First-principles data

At the r2SCAN level, LaNi<sub>2</sub>SnSb (No. 129) shows an antimony 5p density of states at the Fermi energy per eV per antimony atom of 0.30. According to r2SCAN, CeCu2Si2 (I4/mmm) has an electric field gradient V<sub>zz</sub> at Cu of -1.71 ×10²¹ V/m², a η<sub>Q</sub>(Cu) of 0.01, a size of the Cu NMR quadrupolar coupling C<sub>Q</sub> of 9.11 MHz, a highest NQR transition frequency for Cu of 4.56 MHz, an electric field gradient V<sub>zz</sub> at Si of 2.15 ×10²¹ V/m² and a η<sub>Q</sub>(Si) of 0.00. At the r2SCAN+rVV10 level, Rb<sub>4</sub>Pa<sub>3</sub>PuS<sub>12</sub> (No. 229) shows a ΔH<sub>f</sub> of -1.70 eV/atom. At the r2SCAN+rVV10 level, C<sub>12</sub>H<sub>14</sub>N<sub>2</sub>O<sub>10</sub>U (No. 2) shows an elastic stiffness constant C<sub>24</sub> of -1.9 GPa, an elastic stiffness constant C<sub>25</sub> of -1.2 GPa, an elastic stiffness constant C<sub>26</sub> of 0.6 GPa, an elastic stiffness constant C<sub>34</sub> of 2.3 GPa, an elastic stiffness constant C<sub>35</sub> of 2.0 GPa and an elastic stiffness constant C<sub>36</sub> of 2.6 GPa. According to r2SCAN, Sc<sub>4</sub>AsPS<sub>2</sub> (No. 10) has a ρλ product along the least favorable axis of 15.3 ×10⁻¹⁶ Ω m². At the r2SCAN level, LiYb<sub>2</sub>IrO<sub>6</sub> (No. 14) shows an atomic volume of 11.0 Å³/atom. According to r2SCAN, HfAu<sub>4</sub>Zn<sub>5</sub> (No. 123) has an atomic volume of 16.0 Å³/atom. At the r2SCAN level, CsK<sub>3</sub>Au<sub>2</sub>H<sub>6</sub> (No. 164) shows an electric field gradient V<sub>zz</sub> at Cs of -9.18 ×10²¹ V/m², a η<sub>Q</sub>(Cs) of 0.00, a size of the Cs NMR quadrupolar coupling C<sub>Q</sub> of 0.762 MHz, a highest NQR transition frequency for Cs of 0.163 MHz, an electric field gradient V<sub>zz</sub> at H of 0.94 ×10²¹ V/m² and a η<sub>Q</sub>(H) of 0.21.